Simulation summary

When HNMe2 adsorbed on fluorinated anatase TiO2(001), with 4.7 terminal F per nm² (intact molecule, surface coverage 0.78 nm^-2) is calculated with r2SCAN+rVV10 (remark: the real surface's reconstruction is left out), the shortest bond from adsorbate N to surface Ti is 2.18 Å, the largest change in C-N bond length on adsorption is 0.028 Å and the largest change in C-H bond length on adsorption is -0.010 Å.
When an In atom (bonded to 5 O at 2.10 to 2.20 Å) in amorphous In-Zn oxide (In:Zn = 1:3) (defect-free, quenched sample 6) is calculated with r2SCAN (remark: such values missed their lab check, which had only other elements; a learned potential made the glass), the ¹¹⁵In nuclear quadrupole coupling constant (C_Q) is -118 MHz and the quadrupolar asymmetry parameter η_Q is 0.56.
When an O atom (bonded to 4 In at 2.09 to 2.38 Å) in In2O3 in the amorphous phase (melt-quench model no. 6, without defects) is calculated with r2SCAN (remark: such values missed their lab check; a learned potential made the glass), the C_Q(¹⁷O) is 2.68 MHz and the quadrupolar asymmetry parameter η_Q is 0.41.
When an O atom (bonded to 3 Ga; 2.95 Å from the defect) at interstitial H (charge -1; as H on metal; nearest metals Zn at 1.6 Å, Zn at 1.8 Å, Ga at 3.2 Å, Ga at 3.4 Å and Zn at 3.5 Å) in a-Ga-Zn-O (cation ratio Ga:Zn = 1:2) is calculated with LAK on r2SCAN geometries (remark: such values missed their lab check; a learned potential made the glass; usually not the lowest form at this charge; includes a lasting rearrangement of the glass), the C_Q(¹⁷O) is 4.45 MHz.
When a S-for-O substitution neighboring a Sn-for-Si substitution (S_O–Sn_Si) in alpha-quartz SiO2 (ground-state structure at each charge state q) is calculated with HSE06 (remark: not checked against measurements), the charge-state -1 relaxation volume, Fermi level pinned to the valence band edge is 51.2 Å³ and the relaxation volume ΔV_rel of the -1 charge state, Fermi energy at the conduction band edge is 34.3 Å³.
When the band of the symmetric Hf-O stretch of O bonded to two Hf (one mode per cell) at the reacting site after the step HfCl3* → HfCl2* + Cl* (earlier: HfCl4 dissociates at its bond to Cl) on adsorbate-free monoclinic HfO2(-111) (in-plane cell area of 1.3 nm²) is calculated with r2SCAN+rVV10 (remark: the product may have lower forms), the bond length averaged over the stretching bonds is 1.963 Å and the Cartesian interatomic force constant along the bond is 15.5 eV/Å².
When a Rh-for-Ga substitution (Rh_Ga) in wurtzite GaN (space group P63mc) (charge -1, spin 3/2, about C3v symmetry, nucleus: N with 4 Ga at 1.95 to 1.96 Å, 3.24 Å from the atom with the most spin) is calculated with HSE06, the nitrogen-14 hyperfine interaction tensor eigenvalue closest to zero is 1.56 MHz, the intermediate-magnitude principal value of the ¹⁴N hyperfine tensor is 1.56 MHz, the principal ¹⁴N hyperfine coupling constant of largest magnitude is 2.21 MHz and the core polarisation term of the ¹⁴N isotropic HFCC is -0.11 MHz.
We ran LC-ωPBE-D3(BJ)/SMD//B3LYP-D4 on the aqueous cleavage of the Ge-Si bond of GeH(SiH3)(OH)-SiH3 (a cluster model of SiGe) by acid hydrolysis with H3O⁺ (3 further explicit waters, etchant at 1 mol/L, direct path with no adduct) (remark: this method missed its lab check; probably too high, as the hydronium must stay beside the bond) and found that its complexation free energy at 25 °C (reactant complex minus separated reactants) is 21.6 kJ mol⁻¹ and its Gibbs free energy change from the separated reactants to the product complex at 25 °C is 14.3 kJ mol⁻¹.